Calculated properties

With HSE06, we obtain for TaVO<sub>5</sub> (No. 2) a ΔE<sub>f</sub> of -2.57 eV atom⁻¹. Calculations on BaScAgS<sub>2</sub>Se (No. 63) with LDA (remark: doubtful: it includes the strain energy of another functional's geometry) yield a ΔE<sub>f</sub> of -1.56 eV atom⁻¹.